Simulation summary

When the (100) surface of non-polar orthorhombic (Pbcn) ZrO2 (bare, lowest termination found) is calculated with r2SCAN+rVV10 (remark: not checked against measurements; the Pbcn crystal isn't quite a minimum), the surface energy is 2.12 J/m².

We ran r2SCAN+rVV10 on the (001) surface of brookite (Pbca) TiO2 (long axis a, with water at a chemical potential of -1.5 eV from a free molecule's energy at 0 K, lowest termination found) (remark: this method missed its lab check) and found that its surface energy is 1.39 J/m².

We ran r2SCAN+rVV10 on the (-101) surface of monoclinic (P21/c) HfO2 (bare, lowest termination found) (remark: not checked against measurements) and found that its surface energy is 1.85 J/m².

We ran r2SCAN+rVV10 on the (0001) surface of wurtzite (P63mc) AlN (with water at a chemical potential of -1.0 eV from a free molecule's energy at 0 K, lowest termination found, mean of both sides, with OH⁻ added on the polarization's positive face and H⁺ added on its negative one) (remark: this method missed its lab check) and found that its surface energy is 0.70 J/m².

We ran r2SCAN+rVV10 on the (111)-oriented surface of orthorhombic Pca21 Hf0.5Zr0.5O2 (polar axis c, with water at a chemical potential of -1.0 eV from a free molecule's energy at 0 K, lowest termination found, mean of both sides, with H⁺ taken off on the polarization's positive face and H⁺ added on its negative one) (remark: this method missed its lab check) and found that its surface energy is 1.11 J/m².

We ran r2SCAN+rVV10 on the (010) surface of θ (C2/m) Al2O3 (with water at a chemical potential of -1.5 eV from a free molecule's energy at 0 K, lowest termination found) (remark: not checked against measurements) and found that its surface energy is 2.29 J/m² and its water coverage is 0 H2O per nm².